First-principles data

Formula & Space group & Functional & Interband imaginary permittivity ε″ at 0.5 eV & Interband imaginary permittivity ε″ at 0.75 eV & Interband imaginary permittivity ε″ at 1 eV & Interband imaginary permittivity ε″ at 1.25 eV & Interband imaginary permittivity ε″ at 1.5 eV & Interband imaginary permittivity ε″ at 2 eV \\
\hline
Y2Au3Sn2 & R-3m & r2SCAN & 70 & 40 & 37 & 32 & 28 & 25 \\